| Formula | Case | Functional | Density of states within about 0.4 eV of the Fermi level [states/eV per atom] | Spin polarisation near the Fermi level [%] | Net spin moment of the cell [μB] | Largest spin moment on one atom [μB] |
|---|---|---|---|---|---|---|
| alpha-iron | substitutional Sb, 1 of 32 replaced | TM | 0.847 | 29.55 | 67.47 | 2.253 |